Calculations on electron carriers in monoclinic Cu₂P₇ (C2/m, monoclinic) with r2SCAN+SOC (remark: The undoped crystal's own electrons and holes change the coefficient by 10 μV/K or more up to 10¹⁹ per cm³ at 900 K, and the second set's often at heavier doping and lower temperature too. Those values hang on the gap, and on giving electrons and holes the same relaxation time. r2SCAN usually makes a gap too narrow. HSE06 gives these bands a gap of 1.29 eV) yield a Seebeck coefficient α for a doping density of 1e+18/cm³ at 900 K of -268 μV/K, a Seebeck coefficient α for a doping density of 1e+19/cm³ at 900 K of -472 μV/K, a Seebeck coefficient α for a doping density of 1e+20/cm³ at 900 K of -288 μV/K and a Seebeck coefficient α for a doping density of 1e+21/cm³ at 900 K of -111 μV/K. Calculations on electrons in K2TiF6 (P-3m1) with HSE06+SOC (remark: The electrons are so heavy that they may hop rather than move in bands, which the calculation assumes) yield a Seebeck coefficient α for a doping density of 1e+18/cm³ at 300 K of -885 μV/K, a Seebeck coefficient α for a doping density of 1e+19/cm³ at 300 K of -687 μV/K, a Seebeck coefficient α for a doping density of 1e+20/cm³ at 300 K of -489 μV/K and a Seebeck coefficient α for a doping density of 1e+21/cm³ at 300 K of -291 μV/K. Calculations on hexagonal CoGaZr (P-62m, hexagonal) with r²SCAN yield a vibrational contribution to the free energy at 50 K of 32 meV atom⁻¹, a vibrational contribution to the free energy at 100 K of 29 meV atom⁻¹, a vibrational contribution to the free energy at 200 K of 13 meV atom⁻¹, a vibrational contribution to the free energy at 298 K of -15 meV atom⁻¹, a vibrational contribution to the free energy at 600 K of -142 meV atom⁻¹ and a vibrational contribution to the free energy at 1000 K of -370 meV atom⁻¹. With r2SCAN+rVV10, we obtain for Tb7MnBr12 (R-3) a square root of the per-axis mean-square displacement (MSD) of Tb at 298 K of 0.113 Å, a square root of the per-axis mean-square displacement (MSD) of Mn at 298 K of 0.102 Å and a square root of the per-axis mean-square displacement (MSD) of Br at 298 K of 0.145 Å.